First-principles data

Task: estimate the rSCAN result for Mg3Zn2Se5 (Immm) (remark: doubtful).
Answer: mean electron effective mass 0.25 m_e

Task: estimate the DFT (PBEsol) result for Sc2InAlO6 (R3) (-2% biaxial strain in the (0001) plane).
Answer: mean electron effective mass 0.54 m_e

Task: estimate the r²SCAN+rVV10 result for MgSnS2 (P4/nmm) (at 6 GPa).
Answer: mean electron effective mass 0.42 m_e

Q: What does DFT (r2SCAN) give for HgZn4Se4Te (Imm2) (-2.4% biaxial strain in the (001) plane)?
A: The mean electron effective mass is 0.09 m_e.

Q: What does DFT (LDA) give for GeSi4C5 (I-4m2) (+2.4% biaxial strain in the (001) plane, other dimensions held)?
A: The mean electron effective mass is 0.34 m_e.

Task: estimate the DFT (LDA) result for monoclinic Cd5S5SeZn (P2).
Answer: mean electron effective mass 0.09 m_e

Q: What does revPBE+D3 give for rhombohedral GeMg2O6Sn (R3) (uniaxially strained by +1% along [11-20])?
A: The mean electron effective mass is 0.30 m_e.

Task: estimate the DFT (PBEsol) result for monoclinic As2O7W (P2_1/c) (under biaxial strain of +2.4% in the (010) plane).
Answer: mean electron effective mass 1.04 m_e

Q: What does DFT (PBE) give for tetragonal Br6Cs2CuIn (I4/mmm)?
A: The mean electron effective mass is 1.03 m_e.

Q: What does PBE+D3(BJ) give for monoclinic Pt2S7SeSn2 (Cm) ([100] axis strained by +3%, remaining dimensions unchanged)?
A: The mean electron effective mass is 0.51 m_e.

Task: estimate the rVV10 result for MgO (Fm-3m).
Answer: mean electron effective mass 0.34 m_e

Task: estimate the revPBE+D3 result for Mg6S3Te2Se (P31m).
Answer: mean electron effective mass 0.25 m_e

Task: estimate the DFT (PBE) result for monoclinic GeN8Si4Sn (Pm) (uniaxially strained by +2.4% along [100]).
Answer: mean electron effective mass 0.42 m_e

Task: estimate the DFT (PBE) result for SnGeN2 (Ima2) (-1% biaxial strain in the (001) plane) (remark: doubtful: the differences between the cells may be largely numerical noise or rounding).
Answer: mean electron effective mass 0.27 m_e

Q: What does DFT (PBE) give for RbLiTa2O6 (R3m)?
A: The mean electron effective mass is 0.70 m_e.

Task: estimate the DFT (PBE) result for CuInGeS4 (I-4).
Answer: mean electron effective mass 0.20 m_e

Q: What does DFT (PBEsol) give for trigonal CdS2Zn (P3m1) (+3% biaxial strain parallel to (0001), zero out-of-plane strain)?
A: The mean electron effective mass is 0.13 m_e.

Task: estimate the DFT (PBE) result for orthorhombic Ca2O6SnTi (Pmm2) (external pressure of 4 GPa) (remark: doubtful).
Answer: mean electron effective mass 1.13 m_e

Task: estimate the DFT (r2SCAN) result for monoclinic CdO6Si2Sn (C2/c) (under biaxial strain of +2.4% in the (001) plane).
Answer: mean electron effective mass 1.59 m_e

Q: What does DFT (LDA) give for tetragonal HfO4Ti (I-4m2) (under biaxial strain of +1.5% in the (110) plane)?
A: The mean electron effective mass is 0.75 m_e.

Task: estimate the RPBE+D3 result for trigonal AsCl3I3Sb (P3) (remark: doubtful).
Answer: mean electron effective mass 0.76 m_e

Q: What does rev-vdW-DF2 give for Li5PS4Cl2 (Amm2) (+1.5% uniaxial strain along [010], other dimensions held)?
A: The mean electron effective mass is 1.29 m_e.

Task: estimate the DFT (PBEsol) result for hexagonal Al4IKO6 (P6/mmm).
Answer: mean electron effective mass 0.34 m_e

Task: estimate the DFT (PBEsol) result for rhombohedral HgS5Zn4 (R3m) (sheared by +2.4% between the [0001] and [11-20] axes).
Answer: mean electron effective mass 0.13 m_e

Q: What does DFT (PBE) give for IrNbS (Pmn21)?
A: The mean electron effective mass is 0.62 m_e.

Q: What does DFT (LDA) give for trigonal Al2AsInP2 (P3m1)?
A: The mean electron effective mass is 0.34 m_e.

Task: estimate the DFT (r2SCAN) result for orthorhombic Ge3O16Sn9 (C222) (remark: doubtful).
Answer: mean electron effective mass 0.53 m_e

Task: estimate the DFT (PBEsol) result for cubic AsNa3Se4 (I-43m).
Answer: mean electron effective mass 0.44 m_e

Task: estimate the DFT (LDA) result for ZrTi3O8 (C2/m) (at 6 GPa).
Answer: mean electron effective mass 0.82 m_e

Q: What does AM05 give for tetragonal N2SrTi (P4/nmm) (remark: doubtful)?
A: The mean electron effective mass is 0.21 m_e.

Task: estimate the DFT (PBEsol) result for orthorhombic Ag5Cl3I2 (Immm) (under biaxial strain of +2% in the (001) plane).
Answer: mean electron effective mass 0.20 m_e

Task: estimate the vdW-DF2 result for tetragonal CaO6SrTi2 (I-42m) (sheared by +1.5% between the [100] and [001] axes).
Answer: mean electron effective mass 0.81 m_e